Simulation summary

Crystal & Symmetry & Case & Functional & Remark & Result \\
\hline
InGaZnO4 & P2/m & Al on Ga's site next to Si on Ga's site, an ordered alloy & r²SCAN & - & binding energy (positive if they attract) (Al_Ga(0) + Si_Ga(+1) → Al_Ga–Si_Ga(+1)) 0.05 eV \\
β-Ga2O3 & C2/m & C on O's site next to interstitial Ga & PBE0 & C_O–Ga_i(+7) may not be converged & binding energy (positive if they attract) (C_O(+4) + Ga_i(+3) → C_O–Ga_i(+7)) -2.46 eV \\
α-Al2O3 & R-3c & N on O's site next to Y on Al's site & r²SCAN & the host may rearrange around N_O–Y_Al(+3) & binding energy (positive if they attract) (N_O(+3) + Y_Al(0) → N_O–Y_Al(+3)) 0.86 eV \\
Si-I & - & Sn–Cr defect pair (Sn$_\text{Si}$–Cr$_\text{i}$) & HSE & - & binding energy (positive if they attract) (Fermi level at the valence band's top) 0.05 eV; binding energy (positive if they attract) (Fermi level at mid-gap) 0.05 eV; binding energy (positive if they attract) (Fermi level at the conduction band's bottom) 0.05 eV; binding energy (positive if they attract) (between neutral defects) 0.05 eV \\
zinc blende AlAs & F$\bar{4}$3m & C–H defect pair (C$_\text{As}$–H$_\text{i}$) & HSE & - & binding energy (positive if they attract) (Fermi level at the valence band's top) 1.22 eV; binding energy (positive if they attract) (Fermi level at mid-gap) 1.20 eV; binding energy (positive if they attract) (Fermi level at the conduction band's bottom) -0.02 eV; binding energy (positive if they attract) (between neutral defects) 2.82 eV \\
rutile GeO$_{2}$ & P4$_{2}$/mnm & As–F defect pair (As$_\text{Ge}$–F$_\text{O}$) & r²SCAN & - & binding energy (positive if they attract) (As_Ge(+1) + F_O(+1) → As_Ge–F_O(+2)) -0.56 eV; binding energy (positive if they attract) (As_Ge(-1) + F_O(+1) → As_Ge–F_O(0)) 1.22 eV \\
monoclinic HfO$_{2}$ & - & Ca–Mg defect pair (Ca$_\text{Hf}$–Mg$_\text{Hf}$) & PBE0 & the host may rearrange around Ca_Hf–Mg_Hf(0); the host may rearrange around Ca_Hf(0) & binding energy (positive if they attract) (Ca_Hf(0) + Mg_Hf(0) → Ca_Hf–Mg_Hf(0)) 1.07 eV \\
monoclinic ZrO$_{2}$ & - & N–Sc defect pair (N$_\text{O}$–Sc$_\text{Zr}$) & PBE0 & - & binding energy (positive if they attract) (N_O(+2) + Sc_Zr(-1) → N_O–Sc_Zr(+1)) 0.70 eV; binding energy (positive if they attract) (N_O(-1) + Sc_Zr(-1) → N_O–Sc_Zr(-2)) -0.31 eV \\